Crystal  Case  Theory  Remark  Result
MFM capacitor at V = 0 (film: Pca21 Hf0.5Zr0.5O2 (001), both electrodes: Mo (110))  8 cation planes thick, ordered alloy, bcc Mo strained to fit the film, abrupt single-domain model, polarization counted from cubic fluorite, with 1/2 O removed and 1/2 F added for each outermost cation at its top interface, polarized away from the top interface  r²SCAN+rVV10  not checked against measurements; includes any change in the interface's reconstruction  energy change from the stoichiometric interface (relative to O2 and F2 at 0 K, uncorrected) 0.32 eV per O replaced
MFM capacitor at V = 0 (film: Pca21 Hf0.5Zr0.5O2 (001), both electrodes: W (110))  8 cation planes thick, ordered alloy, bcc W strained to fit the film, abrupt single-domain model, polarization counted from cubic fluorite, with 1/2 O removed and 1/2 N added for each outermost cation at its top interface, polarized away from the top interface  LDA on r²SCAN+rVV10 geometries  not checked against measurements; includes any change in the interface's reconstruction  energy change from the stoichiometric interface (relative to O2 and N2 at 0 K, uncorrected) 1.94 eV per O replaced